With PET-OMAD-S (machine-learned potential), we obtain for tetragonal YPd2Si2 (space group I4/mmm) (remark: without LO-TO splitting) a highest optical phonon frequency at Γ of 443 cm-1.